Computed values

With HSE06, we obtain for Ag on the Pd site (Ag_Pd) (15-fold site) in orthorhombic V3Pd4 (Cmmm, #65) (1 in 16) a density of states within about 0.4 eV of the Fermi energy of 0.687 states/eV per atom.
With r2SCAN, we obtain for rhombohedral YPd4Al3 (R-3m, #166) a density of states within about 0.4 eV of the Fermi energy of 0.383 states/eV per atom.
With LMBJ, we obtain for Rh substituting for Si in Bi4Si3O12 (I-43d) (1 in 6) a total spin moment per cell of 1 μ_B and a highest spin moment of any atom of 0.645 μ_B.
Calculations on orthorhombic Ga4NP2Sb (Fmm2, #42) with PBEsol (remark: doubtful) yield a hole effective mass (harmonic mean over directions) of 0.293 m0.
With PBEsol, we obtain for Zn on the Cd site (Zn_Cd) in monoclinic Cd2MnSbO6 (C2/m, #12) (1 in 8) (remark: not the ground state) a total spin moment per cell of 16 μ_B and a highest spin moment of any atom of 3.297 μ_B.
Calculations on tetragonal La3Pd2Si2N3 (I4/mmm, #139) with PET-OMAD-S (machine-learned potential) yield a volume of 17 Å³ per atom.
Calculations on Cl on the O site (Cl_O) (next to 1 Cd, 3 Na and 2 Sn) in monoclinic Na2CdSnO4 (P2/m, #10) (1 in 16) with HSE06 yield a computed largest energy gap near the Fermi level of 2.373 eV and a computed energy separation between the highest filled and lowest empty states of 0.000 eV.
With HSE06, we obtain for Ge on the Si site (Ge_Si) (site 1 of 3) in orthorhombic TiSi6C7 (Imm2, #44) (8.33% Ge) a unit cell dimension a of 3.112 Å, a lattice constant b of 21.96 Å, a cell length c of 4.413 Å, a mean dopant-site bond length (CN = 4) of 1.959 Å and a per-atom volume change ΔV/V_0 of 1.041 %.